Calculated properties

Crystal, Symmetry, Functional, ΔH_mix relative to InGa₃As₂Sb₂ (Pm) and InAl₃As₂Sb₂ (Pm) [meV atom⁻¹]
ordered In₀.₂₅Al₀.₂₅Ga₀.₅As₀.₅Sb₀.₅, Pm, LDA, 2.317